First-principles data

Task: estimate the r²SCAN result for rock-salt TiN (+2.4% isotropic strain within the (111) plane).
Answer: (ρλ)_ab 6.345 10⁻¹⁶ Ω m², ρλ product along [001] 5.890 10⁻¹⁶ Ω m², strain energy 19.48 meV/atom and ⟨σ∥⟩ (tension positive) 13.33 GPa